Computed values

r²SCAN run on Au4Bi2GaSb in #10 finished: unsigned quadrupole coupling constant (QCC) of Sb = 82.0 MHz, Sb NQR frequency ν_NQR (highest line) = 23.7 MHz